First-principles data

With r²SCAN+rVV10, we obtain for a-Ge–P–Te–S (5 at.% Ge, 14 at.% P, 45 at.% Te and 36 at.% S) (remark: a learned potential made the glass) a density of 4.190 g/cm³, a Young's modulus of 18.2 GPa, a mean coordination of 2.34, a mean bond length of 2.446 Å and a formation energy of -0.0150 eV/atom. With HSE06 hybrid DFT, we obtain for a-GeSiS (atomic ratio Ge:Si:S = 10:20:70) (remark: a learned potential made the glass) a computed gap without tail states of 3.64 eV. With r2SCAN meta-GGA, we obtain for amorphous silicon aluminum oxide (Al/(Si+Al) = 0.15) (remark: a learned potential made the glass) a formation energy of -2.918 eV/atom. Calculations on a-As–Te–Se (50 at.% As, 39 at.% Te and 11 at.% Se) with r²SCAN with HSE06's shift (remark: a learned potential made the glass; this method failed a lab check: Tauc gap, between like materials) yield a computed Tauc gap of 0.903 eV. With r²SCAN+rVV10, we obtain for amorphous C95Si5 at 3.450 g/cm³ (remark: a learned potential made the glass) a Young's modulus of 842 GPa, a mean coordination of 3.96, a mean bond length of 1.571 Å, a formation energy of 0.595 eV/atom and a pressure of 19 GPa. Calculations on a-Ge–Sb–Se–S (12 at.% Ge, 19 at.% Sb, 64 at.% Se and 5 at.% S) with r²SCAN with HSE06's shift (remark: a learned potential made the glass) yield a refractive index at 1550 nm of 2.858. With r²SCAN+rVV10, we obtain for a-SiON (34.7 at.% Si, 56.8 at.% O and 8.5 at.% N) (remark: a learned potential made the glass) a density of 2.377 g/cm³, a Young's modulus of 93.7 GPa, a mean coordination of the cations of 3.98, a mean bond length of 1.642 Å and a formation energy of -2.65 eV/atom. Calculations on amorphous C75B20Si5 at 2.945 g/cm³ with r²SCAN+rVV10 (remark: a learned potential made the glass) yield a Young's modulus of 507 GPa, a mean coordination of 3.86, a mean bond length of 1.603 Å, a formation energy of 0.518 eV/atom and a pressure of 9.0 GPa. Calculations on a-Si0.221B0.324N0.456:H (32 at.% H, 1.967 g/cc) with r²SCAN+rVV10 (remark: a learned potential made the glass) yield a Young's modulus of 89.2 GPa, a mean bond length of 1.591 Å, a formation energy of -0.650 eV/atom and a pressure of 2.0 GPa. With r²SCAN with HSE06's shift, we obtain for a-As–Te–Se (5 at.% As, 20 at.% Te and 75 at.% Se) (remark: a learned potential made the glass) a refractive index at 1550 nm of 3.211. Calculations on a-SiBCN (atomic ratio Si:B:C:N = 19:5:60:16, 3.125 g/cc) with r²SCAN+rVV10 (remark: a learned potential made the glass) yield a Young's modulus of 390 GPa, a mean coordination of 3.56, a mean bond length of 1.627 Å, a formation energy of 0.127 eV/atom and a pressure of 16 GPa. Calculations on amorphous niobium lanthanum oxide (La/(Nb+La) = 0.38) with r2SCAN meta-GGA (remark: a learned potential made the glass) yield a static dielectric constant of 23.4. With r²SCAN+rVV10, we obtain for amorphous hafnium tantalum lanthanum oxide (Ta/(Hf+Ta+La) = 0.12, La/(Hf+Ta+La) = 0.05) (remark: a learned potential made the glass) a density of 9.195 g/cm³, a Young's modulus of 136 GPa, a mean coordination of the cations of 6.48, a mean bond length of 2.119 Å and a formation energy of -3.64 eV/atom. With r2SCAN meta-GGA, we obtain for a-Ge–Sb–Te–Se (20 at.% Ge, 5 at.% Sb, 25 at.% Te and 50 at.% Se) (remark: a learned potential made the glass) a static dielectric constant of 13.9. With r²SCAN+D3, we obtain for amorphous Si18S67.2Se14.8 (remark: a learned potential made the glass) a formation energy of -0.288 eV/atom. With a learned potential, we obtain for amorphous silicon yttrium aluminum oxide (Y/(Si+Y+Al) = 0.36, Al/(Si+Y+Al) = 0.14) a density of 3.462 g/cm³, a number density of 73.66 atoms/nm³ and a mean coordination of the cations of 4.967.